Simulation summary

GaO4P (space group I-4, #82)
functional: PBE+D3(BJ)
remark: doubtful
orientationally averaged effective hole mass (harmonic average): 4.129 m₀

rock-salt PbS
functional: r2SCAN+rVV10
orientationally averaged effective hole mass (harmonic average): 0.138 m₀
highest phonon frequency at q = 0 for the cell used in the calculation: 215.6 cm⁻¹
measured: hole mass = 0.1 m_e

MgTa2O6 (space group Cmmm)
functional: RPBE
remark: doubtful
orientationally averaged effective hole mass (harmonic average): 0.923 m₀

ZrGeO4 (space group I-4m2)
functional: GGA-PBEsol
remark: doubtful
orientationally averaged effective hole mass (harmonic average): 5.158 m₀

marcasite-type P2Ru, +3% strain along [100], no Poisson relaxation
functional: LDA
orientationally averaged effective hole mass (harmonic average): 0.248 m₀
strain energy: 16.16 meV per atom
uniaxial stress σ (positive in tension): 11.93 GPa

ordered Sn0.125Si0.875C (space group R3m, #160)
functional: PBE+D3
orientationally averaged effective hole mass (harmonic average): 0.617 m₀

LiCO2 (space group P21/c)
functional: GLLB-SC
orientationally averaged effective hole mass (harmonic average): 1.989 m₀

As3B3GaSb (space group Ima2, #46)
functional: GGA-PBE
remark: doubtful: the gap is so narrow that the bands may be inverted
orientationally averaged effective hole mass (harmonic average): 0.192 m₀